First-principles data

According to DD-PBE0 on HSE06 geometries, the point defect Co_Si in silicon (charge -1, spin 1, about Cs symmetry, nucleus: Si with 4 Si at 2.35 to 2.36 Å, 5.93 Å from the atom with the most spin, mean of 4 alike) (remark: the isotropic part lacks core polarization) has a ²⁹Si a_iso of -8.28 MHz and an anisotropic ²⁹Si hyperfine constant b (A∥ = a + 2b) of -1.05 MHz.